CuSrSeF (#129), +1.5% biaxial strain parallel to (001), zero out-of-plane strain by HSE06 → E<sub>onset</sub> (α = 10 μm⁻¹) 3.469 eV, reflectance (589 nm) 17.44 %, n(589 nm) 2.434, extinction coefficient κ (λ = 589 nm) 0.000, n(193 nm) 1.993, extinction coefficient κ (λ = 193 nm) 1.067
WHf<sub>2</sub>S<sub>2</sub>Se<sub>4</sub> (#8) by rev-vdW-DF2 → near-Fermi-level density of states (DOS, window half-width ≈ 0.2 eV) 0.501 states/eV per atom
GaNiPdMn (#119), ε<sub>biax</sub> = +1% in the (001) plane by PBEsol → m<sub>L</sub> (most magnetic element) 0.025 Bohr magnetons, E<sub>strained</sub> − E<sub>unstrained</sub> 1.477 meV atom⁻¹, mean in-plane stress (negative in compression) 1.573 GPa
Sn3HfSSe7 (Cm), +1% uniaxial strain along [010] by mBEEF → calculated E<sub>gap</sub> 0.31 eV
Ni<sub>7</sub>Nb (#187) by PET-OMat-S (machine-learned potential) → second-order elastic constant C<sub>44</sub> 62.21 GPa, Voigt-Reuss-Hill Poisson ratio ν<sub>VRH</sub> 0.334, v<sub>L</sub> (polycrystal) 5.809 km/s, transverse sound velocity v<sub>t</sub> of the polycrystalline aggregate 2.901 km/s, θ<sub>D</sub> from the mean sound velocity 428.1 K
LuAgS<sub>2</sub> (#166) by PBEsol (remark: without LO-TO splitting) → highest phonon wavenumber at q = 0 (without LO–TO splitting) 281 cm⁻¹
Tl<sub>2</sub>GeSe<sub>3</sub> (#2), +1.5% biaxial strain parallel to (001), zero out-of-plane strain by r2SCAN → hole effective mass (harmonic mean over directions) 0.771 m0, E<sub>strained</sub> − E<sub>unstrained</sub> 1.144 meV atom⁻¹, mean in-plane stress (negative in compression) 0.467 GPa
AgCu (P4/mmm) by MN12-SX → near-Fermi-level density of states (DOS, window half-width ≈ 0.2 eV) 0.230 states/eV per atom
CuIrCoTi (#93) by PBEsol → net spin moment 0.12 μB per atom
InSc<sub>2</sub>YN<sub>4</sub> (#8) by PBEsol → calculated E<sub>g</sub>^dir 1.379 eV
AsCl<sub>5</sub> (#14) by rVV10 → CBM effective mass 0.79 m0
C<sub>7</sub>H<sub>8</sub>Se (#4), under 1 GPa pressure by rVV10 → volume 9.8 Å³ per atom
Cu<sub>2</sub>GeSSe<sub>2</sub> (#36) by rVV10 (remark: doubtful: the gap is so narrow that the bands may be crossed or inverted) → calculated E<sub>g</sub>^dir 0.111 eV
Be<sub>3</sub>MgSe<sub>4</sub> (#215) by mBEEF → hole effective mass (harmonic mean over directions) 0.480 m0
Cu<sub>2</sub>SrO<sub>2</sub> (#141), ε_[110] = +1.5%, uniaxial by LDA → hole effective mass (harmonic mean over directions) 0.769 m0
In7As3Bi4 (R3m) by PET-OMAD-S (machine-learned potential) → formation energy -0.02 eV atom⁻¹